With r2SCAN with half a core hole, we obtain for an O atom (neighbours Ga at 1.97 Å (which has 5 O), In at 2.07 Å (5 O), In at 2.08 Å (5 O)) in amorphous form of InGaZnO$_{4}$ (sample 2, generated by quenching, no defect introduced, smeared by 1 eV, energy axis anchored to the peak position measured for ZnO) (remark: not checked against measurements; a learned potential made the glass) an O K-edge σ$_{abs}$ at peak 1 of 5 of 0.91 Mb, an absolute height of the 2nd of 5 peaks in the oxygen K-edge absorption spectrum of 0.88 Mb, an O K-edge XANES peak cross-section (peak 3 of 5) of 0.88 Mb, an absolute height of the 4th of 5 oxygen K-edge XAS peaks of 0.76 Mb and an absolute height of the 5th of 5 oxygen K-edge XAS peaks of 0.48 Mb.